Calculated properties

With r2SCAN+rVV10, we obtain for the 7-cation-layer α-Al$_2$O$_3$(0001) slab (corundum, R-3c) in vacuum (indexed with a = 4.8 Å, b = 4.8 Å, c = 13.0 Å, (2×2) surface cell, unpassivated) (remark: not checked against measurements) a specific surface energy (mean of both faces) of 2.15 J/m^2, an energy relative to the bulk α (corundum, R-3c) phase of 374.5 meV per cation and a magnitude of the vacuum potential step across the slab of 0.01 eV.
Calculations on an O atom (bonded to 3 In and 1 Ga; 2.95 Å from the defect) at an O vacancy (charge +2; the missing O was bonded to 2 In, 1 Ga and 1 Zn; nearest metals Ga at 2.2 Å, Zn at 2.4 Å, In at 2.4 Å, In at 3.0 Å and Zn at 3.4 Å) in amorphous-phase InGaZnO$_4$ with HSE06 on r2SCAN geometries (remark: such values missed their lab check; a learned potential made the glass) yield a ¹⁷O quadrupole coupling C_Q (eQV_zz/h) of 2.73 MHz.